Simulation summary

crystal, symmetry, case, method, average volume per atom [Å³ per atom]
In8Te3Se3S2, No. 6, +2% isotropic strain within the (001) plane, r²SCAN+D3(BJ), 31.9
SiGe, No. 119, -, GFN1-xTB (tight binding), 17.9
PdNi3Ge2Si2, Pm, -0.75% biaxial strain in the (010) plane, MACE-MPA-0 (machine-learned potential), 13.5
Sn2GeSiO8, No. 5, -, DFT (PBEsol), 15.8
NiCu4, No. 166, -, PET-OMat-S (machine-learned potential), 11.5
CuAu-ordered InGaSb2, P-4m2, -1.5% biaxial strain in the (110) plane, PET-MAD-S 1.6 (machine-learned potential), 31.4
SrAgSF, No. 129, [001] axis strained uniaxially by -3.6%, PET-OMAD-S (machine-learned potential), 17.9
Ba2ScNbO6, P4/mmm, -, PET-OMat-S (machine-learned potential), 14.5